Simulation summary

crystal  space group  system  theory  remark  result
HfZrTi2O8  C222  +3% uniaxial strain along [010], other dimensions held  DFT-PBE  doubtful  hole mass (harmonic mean over directions) 3.399 m_e
Ca2TiPtO6  #12  -  DFT-PBEsol  -  hole mass (harmonic mean over directions) 2.763 m_e
double perovskite Cs2AgInF6  Fm-3m  -1.5% uniaxial strain along [001]  DFT-PBEsol  doubtful  hole mass (harmonic mean over directions) 1.820 m_e
Mg2ZnO3  #164  [0001] axis strained uniaxially by +2%  DFT (LDA)  -  hole mass (harmonic mean over directions) 1.056 m_e
CdZn6O7  #44  +2.4% (010) biaxial strain, out-of-plane dimension fixed  DFT (LDA)  doubtful: the gap is so narrow that the bands may be inverted  hole mass (harmonic mean over directions) 0.173 m_e
GaAl3N4  #215  +5.4% shear deformation between [001] and [110]  DFT-PBEsol  -  hole mass (harmonic mean over directions) 0.663 m_e; energy relative to the unstrained cell 16.69 meV/atom; shear stress 9.253 GPa
lanthanum scandium oxide (LaScO3)  #156  -  DFT-PBE  -  hole mass (harmonic mean over directions) 1.898 m_e
Ba4Y2ScInSe10  #8  -  optB88-vdW  -  hole mass (harmonic mean over directions) 0.489 m_e